DFT results

## MgPtGe (F-43m, #216)
PBEsol results
cell volume per atom: 18.3 Å³/atom